First-principles data

| Formula | Symmetry | Case | Theory | Result |
|---|---|---|---|---|
| ordered Hf0.5Ti0.5NiSi (100) surface | No. 31 | 5.5 Å slab | SevenNet-0 (machine-learned potential) | surface energy σ 1.9 J/m² |
| HfIrIn | No. 189 | - | DFT-r2SCAN | DOS within ~0.2 eV of EF 0.314 states/eV per atom |